Calculations on Sr$_{2}$Bi$_{5}$O$_{8}$Cl$_{3}$ (P4/mmm) with r2SCAN+rVV10 yield a crystal density of 7.29 g/cm³ and a cohesive energy E$_{c}$ of 4.26 eV atom⁻¹.

Calculations on Cs2TlRuF6 (Fm-3m) with r2SCAN yield a mean atomic volume of 20.0 A^3/atom.